Computed values

crystal; case; theory; remark; ΔE vs. 0.5 SrTiO₃ (perovskite) + 0.5 BaTiO₃ (perovskite) [meV per formula unit]
(110)-stacked superlattice of perovskite-structured SrTiO₃ and BaTiO₃; 2 and 2 cation planes in turn, stress-free; r2SCAN+rVV10; not checked against measurements; 21.6